Computed values

We ran r2SCAN+rVV10 on a vacuum-separated ZrO$_2$ (101) slab containing 5 cation planes and constructed from the tetragonal structure (space group P42/nmc) (H$_2$O adsorbed on both surfaces at 2 per 45 Å² each, indexed to lattice parameters 3.6, 3.6 and 5.2 Å) (remark: not checked against measurements; sensitive to the arrangement of H; the k-mesh can miss a band edge) and found that its energy from the valence band maximum to the vacuum level (average of both surfaces) is 6.88 eV, its electron affinity averaged over both surfaces is 2.23 eV and its calculated bandgap energy (counting any surface states) is 4.65 eV.